Computed values

formula & symmetry & case & theory & density of states within about 0.2 eV of the Fermi level [states/eV per atom] \\
\hline
(100) tetragonal HfRhPtIn surface & I$\bar{4}$m2, tetragonal & 4.2 Å thick & r²SCAN+SOC & 0.405 \\
rhombohedral TiPd$_{4}$Al$_{3}$ & R$\bar{3}$m, rhombohedral & - & r²SCAN+SOC & 0.476 \\
(110) tetragonal Sc$_{2}$TiZn$_{3}$ surface & P4/mmm, tetragonal & 4.6 Å thick & r²SCAN & 1.229 \\
LaAl2Ge2 & P-3m1 & (11-20) surface, 6.4 Å film & r²SCAN & 0.328 \\